r2SCAN predicts that Tc₂O₃F₃ (R3̄, rhombohedral) has a resistivity times mean free path along worst axis of 271 ×10⁻¹⁶ Ω m².

r2SCAN predicts that strontium cobalt ruthenium silicide (SrCoRuSi₂) (I4̄m2, tetragonal) has a resistivity times mean free path along worst axis of 22.4 ×10⁻¹⁶ Ω m².

r2SCAN predicts that strontium gold tin germanide (Sr₂Au₃SnGe₄) (P4̄m2, tetragonal) has a resistivity times mean free path along worst axis of 49.8 ×10⁻¹⁶ Ω m².

r2SCAN predicts that Cu₂GeSe₃ (P31m, trigonal) has a resistivity times mean free path along worst axis of 58.9 ×10⁻¹⁶ Ω m².

r2SCAN gives CaPt3 (R-3m) a resistivity times mean free path along worst axis of 36.3 ×10⁻¹⁶ Ω m².

r2SCAN gives the V-Pd-Sn compound V₂Pd₈Sn (C2/m, monoclinic) a resistivity times mean free path along worst axis of 24.9 ×10⁻¹⁶ Ω m².

r2SCAN gives Zr₂TiNi₂Pd₂As₄ (Pm, monoclinic) a resistivity times mean free path along worst axis of 144 ×10⁻¹⁶ Ω m².

r2SCAN gives Mg3Pt2Zn4 (P-3m1) a resistivity times mean free path along worst axis of 16.8 ×10⁻¹⁶ Ω m².

r²SCAN+rVV10 predicts that calcium platinum telluride (Ca₆PtTe₂) (P6̄2m, hexagonal) has a resistivity times mean free path along worst axis of 98.8 ×10⁻¹⁶ Ω m².

r2SCAN gives Hf3Mn2Rh (P4/mmm) a resistivity times mean free path along worst axis of 25.2 ×10⁻¹⁶ Ω m² and a spin polarisation of current of -15 %.

r2SCAN predicts that the Ti-Co compound Ti₂Co (Cmcm, orthorhombic) has a resistivity times mean free path along worst axis of 25.5 ×10⁻¹⁶ Ω m² and a spin polarisation of current of 0.0 %.

r2SCAN gives the Nb-Ni-Rh compound NbNi₂Rh₆ (C2/m, monoclinic) a resistivity times mean free path along worst axis of 11.3 ×10⁻¹⁶ Ω m² and a spin polarisation of current of -4 %.

r²SCAN+rVV10 gives calcium lanthanum yttrium telluride (CaLa₂YTe₄) (P2/m, monoclinic) a resistivity times mean free path along worst axis of 21.9 ×10⁻¹⁶ Ω m².

r2SCAN predicts that CaYGa4 (I-4m2) has a resistivity times mean free path along worst axis of 20.7 ×10⁻¹⁶ Ω m².

r2SCAN predicts that copper manganese sulfide (CuMnS₄) (P2₁/c, monoclinic) has a resistivity times mean free path along worst axis of 26.8 ×10⁻¹⁶ Ω m² and a spin polarisation of current of 78 %.

r2SCAN gives lanthanum silver zinc germanide (La₂AgZn₄Ge₃) (P4̄m2, tetragonal) a resistivity times mean free path along worst axis of 139 ×10⁻¹⁶ Ω m².